Simulation summary

According to r²SCAN+rVV10, bismuth manganite (R3m, rhombohedral) (remark: doubtful) has an electronic DOS in a window of about ±0.2 eV centered on the Fermi energy of 0.120 states/eV per atom and a DOS spin polarization near E_F of 100 %. According to DFT (PBE), beryllium (P6_3/mmc, hexagonal) ((0001) plane strained biaxially by +0.8%) has an electronic DOS in a window of about ±0.2 eV centered on the Fermi energy of 0.068 states/eV per atom. According to DFT (PBE), ScSn3Si4 (Pm-3m, cubic) has an electronic DOS in a window of about ±0.2 eV centered on the Fermi energy of 0.612 states/eV per atom. At the DFT-LDA level, ZrMoN2 (P4/mmm) shows an electronic DOS in a window of about ±0.2 eV centered on the Fermi energy of 0.659 states/eV per atom and a Fermi velocity averaged over the Fermi surface of 5.042 10⁵ m/s. At the rev-vdW-DF2 level, SbTaP2Cl2 (P-6m2, hexagonal) (cell parameters taken from SbTaAs2Cl2) shows an electronic DOS in a window of about ±0.2 eV centered on the Fermi energy of 0.508 states/eV per atom. According to r2SCAN meta-GGA, Nb3Ag (Pm-3m, cubic) has an electronic DOS in a window of about ±0.2 eV centered on the Fermi energy of 1.277 states/eV per atom and a Fermi velocity averaged over the Fermi surface of 3.806 10⁵ m/s. At the DFT (PBEsol) level, HfRuP (P-62m) (-1% biaxial strain in the (11-20) plane) shows an electronic DOS in a window of about ±0.2 eV centered on the Fermi energy of 0.581 states/eV per atom, a strain energy of 3.736 meV atom⁻¹ and an average in-plane normal stress (+ tensile, − compressive) of -4.172 GPa. At the AM05 level, ZrTi4N5 (Immm, orthorhombic) shows an electronic DOS in a window of about ±0.2 eV centered on the Fermi energy of 0.410 states/eV per atom.